Simulation summary

When InRhPuO6 (P-31c) is calculated with r2SCAN+U, the mean Bader charge on indium atoms is 2.05 e, the mean Bader charge on rhodium atoms is 1.48 e, the mean Bader charge on plutonium atoms is 2.62 e and the mean Bader charge on oxygen atoms is -1.02 e.
When Sr₆YAlB₆O₁₈ (R3̄) is calculated with r2SCAN, the mean Bader charge on strontium atoms is 1.65 e, the mean Bader charge on yttrium atoms is 2.29 e, the mean Bader charge on aluminum atoms is 2.61 e, the mean Bader charge on boron atoms is 2.39 e and the mean Bader charge on oxygen atoms is -1.62 e.
We ran r2SCAN on Zn₂Ir₃Sr₂ (C2/m) and found that its mean Bader charge on strontium atoms is 1.32 e, its mean Bader charge on iridium atoms is -1.02 e and its mean Bader charge on zinc atoms is 0.21 e.
When LaIrGeP (P4/nmm) is calculated with r2SCAN, the mean Bader charge on lanthanum atoms is 1.71 e, the mean Bader charge on iridium atoms is -0.82 e, the mean Bader charge on germanium atoms is 0.44 e and the mean Bader charge on phosphorus atoms is -1.34 e.
When RhTa₂Ti (P4mm) is calculated with r2SCAN, the mean Bader charge on titanium atoms is 1.14 e, the mean Bader charge on tantalum atoms is 0.13 e and the mean Bader charge on rhodium atoms is -1.40 e.
We ran r2SCAN on Sn₄AlPd₃Sr₂ (P4̄m2) and found that its mean Bader charge on strontium atoms is 1.41 e, its mean Bader charge on palladium atoms is -0.94 e, its mean Bader charge on aluminum atoms is 1.09 e and its mean Bader charge on tin atoms is -0.27 e.
We ran r2SCAN on MgCa₃O₄ (P4/mmm) and found that its mean Bader charge on calcium atoms is 1.51 e, its mean Bader charge on magnesium atoms is 1.74 e and its mean Bader charge on oxygen atoms is -1.57 e.
When BaFe2C2 (I4/mmm) is calculated with r2SCAN, the mean Bader charge on barium atoms is 1.22 e, the mean Bader charge on iron atoms is 0.71 e and the mean Bader charge on carbon atoms is -1.32 e.
When C9H19ClN2O2S2Si (Pc) is calculated with r2SCAN+rVV10, the mean Bader charge on nitrogen atoms is -1.30 e, the mean Bader charge on hydrogen atoms is 0.08 e, the mean Bader charge on silicon atoms is 2.96 e, the mean Bader charge on carbon atoms is 0.33 e, the mean Bader charge on oxygen atoms is -1.36 e and the mean Bader charge on sulfur atoms is -0.65 e.
When AuBa₂Si (Cmcm) is calculated with r2SCAN, the mean Bader charge on barium atoms is 1.20 e, the mean Bader charge on gold atoms is -1.30 e and the mean Bader charge on silicon atoms is -1.10 e.
When Zr2Ti3Ru (R-3m) is calculated with r2SCAN, the mean Bader charge on zirconium atoms is 0.62 e, the mean Bader charge on titanium atoms is 0.46 e and the mean Bader charge on ruthenium atoms is -2.63 e.
We ran r2SCAN+U on UMnO₄ (Imma) and found that its mean Bader charge on manganese atoms is 1.63 e, its mean Bader charge on uranium atoms is 3.01 e and its mean Bader charge on oxygen atoms is -1.16 e.
We ran r2SCAN+U on PuNaRb₂Br₅ (Cmc2₁) and found that its mean Bader charge on rubidium atoms is 0.85 e, its mean Bader charge on sodium atoms is 0.87 e, its mean Bader charge on plutonium atoms is 1.50 e and its mean Bader charge on bromine atoms is -0.82 e.
We ran r2SCAN on Zn2SnSiP4 (I-4) and found that its mean Bader charge on zinc atoms is 0.67 e, its mean Bader charge on tin atoms is 1.05 e, its mean Bader charge on silicon atoms is 2.10 e and its mean Bader charge on phosphorus atoms is -1.12 e.
When L12 Pt₃Y is calculated with r2SCAN, the mean Bader charge on yttrium atoms is 1.80 e and the mean Bader charge on platinum atoms is -0.60 e.
We ran r2SCAN on GaLi₄SbO₆ (C2) and found that its mean Bader charge on lithium atoms is 0.90 e, its mean Bader charge on gallium atoms is 1.96 e, its mean Bader charge on antimony atoms is 3.01 e and its mean Bader charge on oxygen atoms is -1.43 e.
We ran r2SCAN on SnNi₄Y₂Ge₃ (P4̄m2) and found that its mean Bader charge on yttrium atoms is 1.75 e, its mean Bader charge on nickel atoms is -0.55 e, its mean Bader charge on tin atoms is 0.10 e and its mean Bader charge on germanium atoms is -0.46 e.
We ran r2SCAN+rVV10 on Y6MnAs2 (P-62m) and found that its mean Bader charge on yttrium atoms is 1.19 e, its mean Bader charge on manganese atoms is -2.85 e and its mean Bader charge on arsenic atoms is -2.14 e.
We ran r2SCAN on HfNi₂Si (P6₃/mmc) and found that its mean Bader charge on nickel atoms is -0.85 e, its mean Bader charge on hafnium atoms is 1.75 e and its mean Bader charge on silicon atoms is -0.05 e.
We ran r2SCAN+rVV10 on C₁₅H₁₅MnN₄O₅ (P1̄) and found that its mean Bader charge on manganese atoms is 1.28 e, its mean Bader charge on carbon atoms is 0.48 e, its mean Bader charge on oxygen atoms is -1.22 e, its mean Bader charge on nitrogen atoms is -0.84 e and its mean Bader charge on hydrogen atoms is 0.07 e.
When Ni₂SbSe₃ (R3̄m) is calculated with r2SCAN+rVV10, the mean Bader charge on nickel atoms is 0.29 e, the mean Bader charge on antimony atoms is 0.43 e and the mean Bader charge on selenium atoms is -0.33 e.
When Zn3Ga13 (Cm) is calculated with r2SCAN, the mean Bader charge on zinc atoms is 0.01 e and the mean Bader charge on gallium atoms is 0.00 e.
We ran r2SCAN on SnPd₁₂Sb₃ (P4/mmm) and found that its mean Bader charge on palladium atoms is -0.22 e, its mean Bader charge on tin atoms is 0.85 e and its mean Bader charge on antimony atoms is 0.61 e.
When orthorhombic WO₂ is calculated with r2SCAN+U, the mean Bader charge on tungsten atoms is 2.35 e and the mean Bader charge on oxygen atoms is -1.18 e.
We ran r2SCAN on Ga₂ZnMg (P4/mmm) and found that its mean Bader charge on magnesium atoms is 1.59 e, its mean Bader charge on zinc atoms is -0.37 e and its mean Bader charge on gallium atoms is -0.61 e.
We ran r2SCAN on ZrTm₃Na₃S₈ (R3̄m) and found that its mean Bader charge on sodium atoms is 0.87 e, its mean Bader charge on thulium atoms is 1.98 e, its mean Bader charge on zirconium atoms is 2.24 e and its mean Bader charge on sulfur atoms is -1.35 e.
When TcHg₂F₅ (C2/m) is calculated with r2SCAN+rVV10, the mean Bader charge on mercury atoms is 0.52 e, the mean Bader charge on technetium atoms is 2.32 e and the mean Bader charge on fluorine atoms is -0.67 e.
When AlAg₂BaS₄ (I222) is calculated with r2SCAN, the mean Bader charge on silver atoms is 0.45 e, the mean Bader charge on barium atoms is 1.51 e, the mean Bader charge on aluminum atoms is 2.34 e and the mean Bader charge on sulfur atoms is -1.19 e.
We ran r2SCAN+rVV10 on InAgBa₄Se₆ (P2₁/c) and found that its mean Bader charge on silver atoms is 0.21 e, its mean Bader charge on barium atoms is 1.45 e, its mean Bader charge on indium atoms is 1.05 e and its mean Bader charge on selenium atoms is -1.18 e.
When SnRh₆V (P4/mmm) is calculated with r2SCAN, the mean Bader charge on vanadium atoms is 1.32 e, the mean Bader charge on rhodium atoms is -0.36 e and the mean Bader charge on tin atoms is 0.87 e.
When V₄Zr₂Si₃C₃ (C2/c) is calculated with r2SCAN, the mean Bader charge on zirconium atoms is 1.64 e, the mean Bader charge on vanadium atoms is 1.22 e, the mean Bader charge on silicon atoms is -0.90 e and the mean Bader charge on carbon atoms is -1.82 e.
When Mg5In2Sn2 (C2/m) is calculated with r2SCAN, the mean Bader charge on magnesium atoms is 1.40 e, the mean Bader charge on indium atoms is -1.14 e and the mean Bader charge on tin atoms is -2.36 e.